Simulation summary

At the PBEsol level, the band of the O-H stretch of weakly hydrogen-bonded OH bonded to Si (the higher in wavenumber of 2 such; 2 modes per cell) at the reacting site before the step O-H* + SiH2I2 → O-SiH2I* + HI on α-cristobalite SiO2(101) with 4.9 single silanols per nm² (1.6 nm² cell) (remark: such values missed their lab check in r2SCAN+rVV10) shows an intensity-weighted centroid of the harmonic frequencies of 3588 cm⁻¹.